DFT results

* sphalerite-type CdTe, Mo-on-Cd substitution (MoCd): DD-RSH-CAM shortest Mo–Te separation, defect charge +2 2.62 angstrom, off-center displacement of Mo (charge state +2) 0.07 angstrom, shortest Mo–Te separation, defect charge +1 2.70 angstrom, off-center displacement of Mo (charge state +1) 0.11 angstrom, shortest Mo–Te separation, defect charge 0 2.75 angstrom, off-center displacement of Mo (charge state 0) 0.01 angstrom